Computed values

Within r2SCAN, Ar diffusion in bulk Rh (remark: this method missed its lab check) is found to have an energy of the substitutional Ar above the most stable state of Ar there of 0.00 eV and an energy of the pair of substitutional Ar and a vacancy on Rh sites above the most stable state of Ar there of 0.36 eV.